Simulation summary

| Compound | System | Theory | Remark | Core-level Co 2p3/2 binding energy (from the Fermi level, calibrated to one measured line) [eV] |
|---|---|---|---|---|
| clean (0001) surface of cobalt | surface Co atom (bonded to 9 Co, and to N of the adsorbate; 0.2 Å above the adsorbate-free surface's top heavy atom; one of 2 alike) beside intact adsorbed SiMe2(NMe2)2, θ = 1.19 nm⁻² | r2SCAN ΔSCF on r2SCAN+rVV10 geometries | its lab check passed, but had no case like this; its calibration, in a metal, may not carry over; about the mean of a spin-split line | 778.29 |
| CoSi₂(111) without adsorbates, its outer trilayer consisting of one Co plane between two Si planes | surface Co atom (bonded to 7 Si, and to C of the adsorbate; 0.3 Å below the adsorbate-free surface's top heavy atom) beside intact adsorbed CO, θ = 0.91 nm⁻² | PBEsol ΔSCF on r2SCAN+rVV10 geometries | its lab check passed, but had no case like this; its calibration, in a metal, may not carry over | 779.05 |